{"formula": "BaBiO₂(NO₃)", "sg": "Cm, No. 8", "xc": "r²SCAN", "minimum nitrogen–oxygen bond distance d_min [Å]": 1.25, "minimum bismuth–oxygen bond distance d_min [Å]": 2.18, "minimum barium–oxygen bond distance d_min [Å]": 2.65}
{"formula": "K₃AuSe₂", "sg": "R3̄c, No. 167", "xc": "r²SCAN+rVV10", "upper limit of the phonon spectrum [cm-1]": 252, "highest zone-centre LO frequency [cm-1]": 252, "average phonon frequency [cm-1]": 109, "ΘD from the first moment of the phonon DOS [K]": 208, "largest frequency gap in the phonon band structure [cm-1]": 37, "ZPE [meV/atom]": 20.2}
{"formula": "SrLaTa₂O₃N₃", "sg": "P1, No. 1", "xc": "r²SCAN", "remark": "signs depend on the cell's orientation", "piezoelectric matrix element e11 (stress-charge form) [C/m2]": 0.02, "piezoelectric matrix element e12 (stress-charge form) [C/m2]": -0.91, "piezoelectric matrix element e13 (stress-charge form) [C/m2]": -2.46, "piezoelectric matrix element e14 (stress-charge form) [C/m2]": 0.75, "piezoelectric matrix element e15 (stress-charge form) [C/m2]": 2.06, "piezoelectric matrix element e16 (stress-charge form) [C/m2]": 1.13}
{"formula": "BaSnSi₂O₆", "sg": "Cmcm, No. 63", "xc": "r²SCAN", "position of the strongest infrared absorption band [cm-1]": 945, "infrared intensity IIR of the strongest IR-active phonon [km/mol]": 1951, "IR intensity summed over all modes [km/mol]": 7735, "maximum polar-mode LO frequency ωLO [cm-1]": 1193}